Crystal, Symmetry, Theory, Average DOS within approximately ±0.4 eV of the Fermi level [states/eV per atom]
PtSbTe, P213, r2SCAN+SOC, 0.457